DFT results

hybrid DFT (HSE06) gives ZnInAsSe (space group Pmn21) a calculated electronic band gap of 0.97 eV.
evGW0 from r²SCAN predicts that ordered Mg₀.₇₅Zn₀.₂₅Te (space group I4̄2m, #121) has a smallest direct gap from eigenvalue self-consistent GW0 of 3.77 eV.
DFT (r2SCAN) gives the (2 2 1) surface plane of ScNi₂In (space group Fm3̄m, #225) (nonmagnetic calculation) an E_surf of 1.65 J/m^2.
Boltzmann equation in PET-OMat, on a structure that the potential relaxed and DFT didn't predicts that Na₂Ni₇O₁₄ (space group P1̄, #2) (temperature: 300) has a mean relative phonon linewidth at 300 K (BTE, machine-learning potential) of 4.49 %, a relative contribution of four-phonon processes to the scattering of heat-carrying modes at 300 K, from the Boltzmann transport equation with a machine-learned potential of 4.1 % and a κ-weighted median phonon MFP (MLIP, BTE, 300 K) of 8.9 nm.